First-principles data

## SnGe2STe2 in Cm, (010) surface, 8.4 Å film
DFT-LDA results
remark: doubtful: it includes the strain energy of another functional's geometry
surface energy per unit area: 0.43 J m-2

## PdSeS in P21/c, (001) surface, 8.4 Å film
DFT (PBE) results
remark: doubtful: it includes the strain energy of another functional's geometry
surface energy per unit area: 0.50 J m-2

## NiAl5 in P2/m, (001) surface, 12.9 Å film
r2SCAN meta-GGA results
remark: doubtful: the cells may differ in a second way, such as a distortion that only some of them made, so their differences needn't come from the stated change
surface energy per unit area: 0.91 J m-2

## CoPdNi(11-20) slab in P3m1, trigonal, film thickness 3.9 Å
DFT (PBE) results
surface energy per unit area: 1.83 J m-2

## rutile VO2(100) slab, film thickness 4.6 Å
DFT (PBEsol) results
surface energy per unit area: 0.84 J m-2

## WC-type NbN in P-6m2, (11-20) surface, 8.8 Å film
DFT (PBE) results
remark: doubtful: it includes the strain energy of another functional's geometry
surface energy per unit area: 3.04 J m-2

## ordered Mg0.5Zn0.5O(110) slab in P4/mmm, tetragonal, film thickness 8.5 Å
PBE+D4 results
remark: doubtful: it includes the strain energy of another functional's geometry
surface energy per unit area: 0.97 J m-2

## ordered Mg0.5Cd0.25Zn0.25O(110) slab in P4mm, tetragonal, film thickness 11.0 Å
DFT (PBE) results
remark: doubtful: it includes the strain energy of another functional's geometry
surface energy per unit area: 0.57 J m-2

## TiNbRuAl2(110) slab in I4mm, tetragonal, film thickness 4.3 Å
PET-OMat-S (machine-learned potential) results
surface energy per unit area: 1.62 J m-2

## TiSiO4(100) slab in Pmn21, orthorhombic, film thickness 8.4 Å
DFT-LDA results
remark: doubtful: it includes the strain energy of another functional's geometry
surface energy per unit area: 1.84 J m-2

## chalcopyrite ZnGeAs2(110) slab, film thickness 7.9 Å
DFT (PBE) results
remark: doubtful: it includes the strain energy of another functional's geometry
surface energy per unit area: 0.54 J m-2

## K3Na2Cl5 in Immm, (010) surface, 12.1 Å film
DFT-LDA results
remark: doubtful: it includes the strain energy of another functional's geometry
surface energy per unit area: 0.20 J m-2

## TiNbO4(100) slab in I-4m2, tetragonal, film thickness 5.9 Å
PET-OMat-S (machine-learned potential) results
surface energy per unit area: 0.60 J m-2

## ZrVP(100) slab in Pnma, orthorhombic, film thickness 6.6 Å
r2SCAN meta-GGA results
remark: doubtful: it includes the strain energy of another functional's geometry
surface energy per unit area: 2.46 J m-2

## Al3PAs2(100) slab in I-4m2, tetragonal, film thickness 10.0 Å
revPBE results
remark: doubtful: it includes the strain energy of another functional's geometry
surface energy per unit area: 0.69 J m-2

## antifluorite K2Te(111) slab, film thickness 4.8 Å
DFT (PBEsol) results
remark: doubtful: it includes the strain energy of another functional's geometry
surface energy per unit area: 0.16 J m-2